Computed values

La₂GeTe (Pmmn) was studied in HSE06, where its theoretical E_g^SOC equals 0.00 eV. Within r²SCAN, the Mg-Pt compound Mg₃Pt (P6₃/mmc) is found to have a theoretical E_g^SOC of 0.00 eV. Within HSE06, Sn₂TeSe₂ (R-3m) is found to have a theoretical E_g^SOC of 0.00 eV. Within r²SCAN, barium bismuth copper oxide (Ba₄Bi₃CuO₁₂) (Im-3m) is found to have a theoretical E_g^SOC of 0.00 eV. Within HSE06, BiAlSbO₆ (P-31c) is found to have a theoretical E_g^SOC of 0.00 eV. Within r²SCAN, the Hf-Pd-Au compound Hf₂PdAu₆ (C2/m) is found to have a theoretical E_g^SOC of 0.00 eV. scandium niobium antimonide (ScNbSb) (Pnma) was studied in r²SCAN, where its theoretical E_g^SOC equals 0.00 eV. Within HSE06, magnesium tantalum niobium nitride (Mg₄TaNb₃N₈) (R-3m) is found to have a theoretical E_g^SOC of 0.00 eV.